Simulation summary

Within r2SCAN+rVV10 shifted to the HSE06 gap, HgCd<sub>2</sub>Se<sub>3</sub> (Cc) is found to have a refractive index at 589 nm (at 3° from a) of 2.81, a refractive index at 589 nm (along b) of 2.81 and a refractive index at 589 nm (nearly perpendicular to the ab plane) of 2.83.